ScHfZn$_6$ (space group Amm2) was studied in DFT (r2SCAN), where its R(450 nm) equals 48 %, its R(550 nm) equals 55 %, its R(633 nm) equals 59 % and its R(650 nm) equals 59 %.
Ti$_3$TaC$_4$ (space group Pm$\bar{3}$m) was studied in DFT (r2SCAN), where its R(450 nm) equals 45 %, its R(550 nm) equals 43 %, its R(633 nm) equals 40 % and its R(650 nm) equals 39 %.